Calculated properties

aqueous species WO2(H3SiO4)2(OH)⁻, distorted trigonal bipyramidal, singlet, ligand bound by 2 O, protonated at O ×6; ligand, in any protonation state: silicate by B3LYP-D4/C-PCM with no outer waters → W–ligand bond length (O donor) 1.989 Å, shortest W–oxo bond length 1.739 Å, longest bond length from W to oxo 1.756 Å, W–OH distance 1.955 Å